DFT results

We ran r²SCAN on an O atom (bonded to 2 In and 1 Ga; 2.77 Å from the defect) at an O vacancy holding one H (charge +1; as H on metal; the missing O was bonded to 1 In and 2 Ga; nearest metals Ga at 1.8 Å, Ga at 1.8 Å, In at 2.2 Å, Zn at 3.4 Å and In at 3.4 Å) in amorphous InGaZnO4 with a low mass density of 5.53 g cm⁻³ (remark: not checked against measurements; a learned potential made the glass; without the cell's charged background, about 0.2 eV higher per unit of positive charge; with the core hole its sign may differ) and found that its initial-state O 1s binding-energy shift (relative to its element's mean in the defect-free film) is -0.02 eV and its initial-state O 1s binding-energy shift (relative to the same atom without the defect) is 0.22 eV.